{"formula": "P42/nmc-phase Hf0.5Zr0.5O2 whose cation sites are 12.5% Gd and whose O sites are 3.12% vacant, the vacancies compensating the dopant", "case": "Hf14Zr14Gd4O62 SQS supercell, one configuration, matched to the polar phase's (111) plane at +2% biaxial strain, own lowest-energy orientation", "xc": "HSE06 on r2SCAN+rVV10 geometries", "remark": "not checked against measurements; the polar phase is strongly distorted; the tetragonal cell is distorted, and is tetragonal only on average; 4f levels left out", "highest occupied level relative to that of the polar Pca2_1 film, aligned at the anions [eV]": -0.01, "conduction band edge relative to that of the polar Pca21 film, with levels aligned at the anions [eV]": 0.35}